DFT results

| Compound | System | Theory | Remark | Vacuum level of the positively polarized surface relative to the negatively polarized surface [eV] |
|---|---|---|---|---|
| substrate-free HfO2 film with a thickness of 5 cation layers, cut parallel to the (111) plane of the polar Pca21 crystal | polar axis c, 1×2 cell, with 1 × (OH⁻ added on the positive face and H⁺ added on the negative face) per 90 Å² cell | PBEsol on r²SCAN+rVV10 geometries | not checked against measurements; sensitive to the arrangement of H | -0.83 |
| substrate-free Hf0.5Zr0.5O2 film with a thickness of 8 cation layers, cut parallel to the (101) plane of the polar Pca21 crystal | polar axis c, Hf and Zr in alternate planes, with 5 H2O taken up on each face per 37 Å² cell | PBEsol on r²SCAN+rVV10 geometries | not checked against measurements; some molecules are loosely bound and turn easily; sensitive to the arrangement of H | -3.54 |
| substrate-free ZrO2 film with a thickness of 5 cation layers, cut parallel to the (111) plane of the polar Pca21 crystal | polar axis c, with 2 × (OH⁻ added on the positive face and H⁺ added on the negative face) per 46 Å² cell | r²SCAN on r²SCAN+rVV10 geometries | not checked against measurements; sensitive to the arrangement of H | 0.02 |
| freestanding (0001)-oriented film of wurtzite AlN (P63mc, 6 cation layers thick) | 2×2 cell, with 2 × (F⁻ added on the positive face and H⁺ added on the negative face) per 33 Å² cell | r²SCAN+rVV10 | not checked against measurements; sensitive to the arrangement of H | 0.48 |